Simulation summary

Q: What does WC give for CoIr2Mo (P4/mmm)?
A: The density of electronic states g(E) within roughly 0.4 eV on either side of the Fermi level is 0.983 states/eV per atom.

Task: estimate the vdW-DF2 result for MnNi3Pd2Pt2 (I4mm) ((1,1) superlattice).
Answer: density of electronic states g(E) within roughly 0.4 eV on either side of the Fermi level 1.347 states/eV per atom, spin polarization ratio near the Fermi energy -9.69 % and maximum atom-resolved spin moment 3.368 Bohr magnetons

Task: estimate the WC result for Ca2CuGeNi3Si (P3m1) ((1,1) superlattice).
Answer: density of electronic states g(E) within roughly 0.4 eV on either side of the Fermi level 0.510 states/eV per atom

Task: estimate the WC result for ZrVPt4Ga2 (P-6m2) (1 + 1 superlattice).
Answer: density of electronic states g(E) within roughly 0.4 eV on either side of the Fermi level 0.521 states/eV per atom

Task: estimate the r2SCAN result for Co2CuO4Pt (P2/m) ((1,1) superlattice).
Answer: density of electronic states g(E) within roughly 0.4 eV on either side of the Fermi level 0.227 states/eV per atom

Q: What does r2SCAN give for AgInSeTe (R3m)?
A: The density of electronic states g(E) within roughly 0.4 eV on either side of the Fermi level is 0.255 states/eV per atom.

Q: What does LDA give for Co8Cu2TaW (P-4m2) ((1,1) superlattice)?
A: The density of electronic states g(E) within roughly 0.4 eV on either side of the Fermi level is 1.445 states/eV per atom.

Task: estimate the HSE06 result for Fe6GeSi (Pm-3) ((1,1) superlattice).
Answer: density of electronic states g(E) within roughly 0.4 eV on either side of the Fermi level 0.274 states/eV per atom, spin polarization ratio near the Fermi energy -46.06 % and maximum atom-resolved spin moment 3.030 Bohr magnetons

Task: estimate the HSE06 result for Pd6SSe (Amm2) ((1,1) superlattice).
Answer: density of electronic states g(E) within roughly 0.4 eV on either side of the Fermi level 0.293 states/eV per atom

Task: estimate the PBEsol result for AsHf4PSc2 (Amm2) ((1,1) superlattice).
Answer: density of electronic states g(E) within roughly 0.4 eV on either side of the Fermi level 0.801 states/eV per atom

Task: estimate the r2SCAN result for NbNi2 (Immm).
Answer: density of electronic states g(E) within roughly 0.4 eV on either side of the Fermi level 0.697 states/eV per atom

Task: estimate the PBEsol result for CoInNiPdSb (Pmm2) ((1,1) superlattice).
Answer: density of electronic states g(E) within roughly 0.4 eV on either side of the Fermi level 0.767 states/eV per atom, spin polarization ratio near the Fermi energy -6.71 % and maximum atom-resolved spin moment 0.288 Bohr magnetons